First-principles data

Ta5Pt (Cmmm); r²SCAN (remark: without LO-TO splitting); highest phonon wavenumber at q = 0 (without LO–TO splitting): 186 cm⁻¹
ScZr2HgN (P4/mmm); PET-OMat-S (machine-learned potential) (remark: without LO-TO splitting); highest phonon wavenumber at q = 0 (without LO–TO splitting): 529 cm⁻¹